Co6GeSi (P4/mmm), dilute Ir solute
functional: r²SCAN
relaxation volume of the Ir solute: 6.9 Å^3